Simulation summary

a substrate-free Hf₀.₅Zr₀.₅O₂ film 4 cation layers thick, cut parallel to the (110) plane of the non-polar Pbcn crystal (indexed on a 5.0 × 5.7 × 5.2 Å cell, Hf and Zr in alternate planes, with 3 H2O taken up on each face per 39 Å² cell) was studied in r2SCAN+rVV10 (remark: not checked against measurements; it may have no barrier to the lower form; some molecules are loosely bound and turn easily; sensitive to the arrangement of H; only metastable), where its change from the bulk in the spacing between cation layers 1 and 2 (counted from the face with the higher vacuum level) equals -0.2 %, its change from the bulk in the spacing between cation layers 2 and 3 (counted from the face with the higher vacuum level) equals 0.2 % and its change from the bulk in the spacing between cation layers 3 and 4 (counted from the face with the higher vacuum level) equals -0.2 %.